Simulation summary

a Nb3Ti gate on HfSiO4 was studied in DFT-r2SCAN (remark: a learned potential made the glass), where its Φ_m of the separated electrode equals 3.643 eV and its unrelaxed work of separation equals 2.372 J/m2.
Within DFT-r2SCAN, a crystalline V3YN4 gate on Al2O3, with 7 O/nm² at the interface (remark: a learned potential made the glass) is found to have a Φ_m of the separated electrode of 4.260 eV.
a Cd gate on Al2O3 was studied in DFT-r2SCAN (remark: a learned potential made the glass), where its Φ_m of the separated electrode equals 3.885 eV and its unrelaxed work of separation equals 0.479 J/m2.
largely disordered Mg3Tl on amorphous Al2O3 with 4.5 O/nm² between them was studied in DFT-r2SCAN (remark: a learned potential made the glass), where its Φ_m of the separated electrode equals 3.865 eV.
Within DFT-r2SCAN, a Nb3Zr gate on Al2O3 (remark: a learned potential made the glass) is found to have a Φ_m of the separated electrode of 3.556 eV and an unrelaxed work of separation of 3.150 J/m2.
an AgPb gate on Al2O3 was studied in DFT-r2SCAN (remark: a learned potential made the glass), where its Φ_m of the separated electrode equals 3.875 eV and its unrelaxed work of separation equals 0.252 J/m2.
Within DFT-r2SCAN, crystalline Al on amorphous HfSiO4 (remark: a learned potential made the glass) is found to have a Φ_m of the separated electrode of 4.129 eV and an unrelaxed work of separation of 1.353 J/m2.
Within DFT-r2SCAN, a crystalline Mo3Pd gate on HfSiO4, with 2 O/nm² at the interface (remark: a learned potential made the glass) is found to have a Φ_m of the separated electrode of 4.745 eV and an unrelaxed work of separation of 1.502 J/m2.
Within DFT-r2SCAN, a Mo3W gate on Al2O3 (remark: a learned potential made the glass) is found to have a Φ_m of the separated electrode of 4.032 eV and an unrelaxed work of separation of 2.246 J/m2.
Within DFT-r2SCAN, crystalline Ti3Mo on amorphous HfO2 with 4.5 O/nm² between them (remark: a learned potential made the glass) is found to have a Φ_m of the separated electrode of 4.253 eV and an unrelaxed work of separation of 3.219 J/m2.
Within DFT-r2SCAN, a largely disordered AlPt gate on HfO2 (remark: a learned potential made the glass) is found to have a Φ_m of the separated electrode of 4.378 eV and an unrelaxed work of separation of 2.580 J/m2.
Within DFT-r2SCAN, a HfZr gate on HfO2 (remark: a learned potential made the glass) is found to have a Φ_m of the separated electrode of 3.447 eV and an unrelaxed work of separation of 4.101 J/m2.
Within DFT-r2SCAN, a crystalline Nb3W gate on Al2O3, with 4.5 O/nm² at the interface (remark: a learned potential made the glass) is found to have a Φ_m of the separated electrode of 4.750 eV and an unrelaxed work of separation of 2.213 J/m2.
an In3Be gate on Al2O3 was studied in DFT-r2SCAN (remark: a learned potential made the glass), where its Φ_m of the separated electrode equals 3.982 eV and its unrelaxed work of separation equals 0.726 J/m2.
largely disordered AlCu on amorphous Al2O3 with 2 O/nm² between them was studied in DFT-r2SCAN (remark: a learned potential made the glass), where its Φ_m of the separated electrode equals 4.814 eV and its unrelaxed work of separation equals 3.045 J/m2.
a V3Pt gate on HfSiO4 was studied in DFT-r2SCAN (remark: a learned potential made the glass), where its Φ_m of the separated electrode equals 4.046 eV and its unrelaxed work of separation equals 1.710 J/m2.